Calculated properties

When the (11-20) surface of MgTlO6I (P312) (5.2 Å film) is calculated with DFT (PBEsol), the CBM depth below vacuum is 6.04 eV.

We ran N12 on a (10-11) film of Au4InGa2 (about 11 Å thick (on the ordered crystal's own axes), with Sn for the outermost Ga) and found that its work function Φ is 4.13 eV.

We ran DFT (PBEsol) on a (100) film of Fe5Rh (about 13 Å thick, with Cu for the outermost Fe) and found that its mean density of states in a window of roughly ±0.2 eV centred on EF is 0.910 states/eV per atom, its spin polarization near EF is -4.76 % and its maximum spin magnetic moment on a single atom is 2.656 μB.

We ran AM05 on orthorhombic bismuth metasilicate (Cmc21) and found that its calculated E_gap is 2.77 eV.

We ran r2SCAN+rVV10 on Zn substituting for In in InAl3PAs3 (Pmm2) (1 in 4) (remark: doubtful: the moment doesn't fit the electron count, so bands are partly filled on this k-mesh) and found that its cell spin magnetic moment is 0.642 μB and its maximum spin magnetic moment on a single atom is 0.071 μB.

We ran PET-MAD-S 1.6 (machine-learned potential) on the (100) surface of Ca2Pd2Bi (P4/mbm) (7.8 Å film) and found that its surface formation energy is 0.84 J/m^2.

When Ga substituting for Hg (site 2 of 2) in Cd4Hg2Se5Te (P3m1) (1 in 6) is calculated with BLYP+D3 (remark: doubtful: it includes the strain energy of another functional's geometry), the substitutional energy is -0.75 eV.

We ran r2SCAN meta-GGA on MgZrSn (001) (P4/nmm) (7.8 Å film) and found that its mean density of states in a window of roughly ±0.2 eV centred on EF is 0.726 states/eV per atom.

When Ga3Fe5N (I4mm) is calculated with DFT (PBEsol), the ρ_calc is 8.529 g cm⁻³, the average nearest-neighbor distance ⟨dNN⟩ is 2.023 Å, the lattice constant a is 5.350 Å, the lattice constant c is 6.836 Å, the average distance from Fe to the nearest atom is 1.837 Å and the average distance from Ga to the nearest atom is 2.405 Å.

When a Ca-on-La substitution (Ca_{La}) in La2Ru3Fe (R-3m) (1 in 8) is calculated with r2SCAN meta-GGA (remark: doubtful: it includes the strain energy of another functional's geometry), the substitutional energy is 0.64 eV.

When Zr3Ti2Zn (P4/mmm) is calculated with DFT (PBEsol), the formation enthalpy is -0.05 eV/atom.

We ran BEEF-vdW on Zr substituting for Cu in PtCu3 (Pm-3m) (1 in 24) (remark: doubtful: it includes the strain energy of another functional's geometry) and found that its substitutional energy is -1.64 eV.

When sodium thiophosphate (Na3PS4) (Pmn21) is calculated with DFT (PBEsol) (remark: doubtful: two programs disagree under PBEsol), the 193 nm refractive index is 2.045.

When a sheet of HfZr2NbS8 (C2/m) (2 layers) is calculated with r2SCAN meta-GGA, the work function Φ is 5.52 eV.

When Ti4Mo2CoNi (I4/mmm) is calculated with DFT-LDA, the mean density of states in a window of roughly ±0.4 eV centred on EF is 0.938 states/eV per atom.

We ran rev-vdW-DF2 on a neutral interstitial H atom (H_{i}) in RbBeCl3 (C2/m) (30-atom cell) (remark: doubtful: differences from other cells or methods may come from unequal k-meshes, smearings or other settings) and found that its maximum spin magnetic moment on a single atom is 0.335 μB.

When a (010)-oriented surface of gallium oxide (Ga2O3) (Pbcn) (10.0 Å film) is calculated with HSEsol (remark: doubtful: it includes the strain energy of another functional's geometry), the surface formation energy is 1.78 J/m^2.

When Pd3Ag2Sn (010) (Cmmm) (12.3 Å film) is calculated with MGGAC, the calculated E_gap is 0.00 eV.

When a neutral Pd-on-Se antisite defect (Pd_{Se}) (site 3 of 3) in Ta2PdSe6 (C2/m) (27-atom cell) is calculated with r2SCAN+SOC (remark: doubtful: the average over energy may be far from the value at the Fermi level itself, and can even change the other way), the mean density of states in a window of roughly ±0.4 eV centred on EF is 0.190 states/eV per atom.

When MgPbSe2 (100) (C2/m) (4.0 Å film) is calculated with HSE12, the CBM depth below vacuum is 2.30 eV.

When a neutral missing Cs atom (V_{Cs}) in Cs3PS3 (R3m) (28-atom cell, from the pure elements) is calculated with DFT-LDA (remark: doubtful: it includes the strain energy of another functional's geometry), the E_form is 2.48 eV.

We ran HSE06 hybrid DFT on Lu substituting for Yb (3-fold site) in Yb5Cu2Cd (Fmmm) (1 in 20) and found that its mean density of states in a window of roughly ±0.4 eV centred on EF is 0.511 states/eV per atom.

We ran DFT (PBEsol) on MnPt4Ni4 (I4/mmm) and found that its mean density of states in a window of roughly ±0.4 eV centred on EF is 1.313 states/eV per atom, its spin polarization near EF is -19.20 % and its maximum spin magnetic moment on a single atom is 3.221 μB.

We ran HISS on LiGaSi2O6 clinopyroxene (001) (C2/c) (7.4 Å film) (remark: doubtful: it includes the strain energy of another functional's geometry) and found that its surface formation energy is 1.57 J/m^2.